Simulation summary

When trigonal potassium yttrium silver oxide (KY2AgO4) in P-3m1 (temperature: 300) is calculated with Boltzmann equation in r²SCAN, the mean lattice thermal conductivity in r2SCAN at 300 K is 8.3 W/(m K), the lattice thermal conductivity in its worst direction at 300 K by the Boltzmann equation in r2SCAN is 4.88 W/(m K), the ratio of the best direction's lattice thermal conductivity to the worst's at 300 K by the Boltzmann equation in r2SCAN is 2.04, the mean width of the phonons, as a share of their frequency, at 300 K by the Boltzmann equation in r2SCAN is 2.11 % and the share of the lattice thermal conductivity that is tunnelling between modes at 300 K by the Boltzmann equation in r2SCAN is 2.01 %.